First-principles data

Formula & Symmetry & System & Theory & Volume [Å³ per atom] \\
\hline
WHf2SiO8 & No. 6 & at p = 4.5 GPa & r²SCAN & 10.8 \\